DFT results

DFT-r2SCAN gives La5Pd5Ag2 (space group C2/m) a permittivity at 633 nm (ε1) of -0.90 and a permittivity at 633 nm (ε2) of 14. DFT-r2SCAN gives hexagonal CoTaB4 (space group P6/mmm) a permittivity at 633 nm (ε1) of 2.8 and a permittivity at 633 nm (ε2) of 22.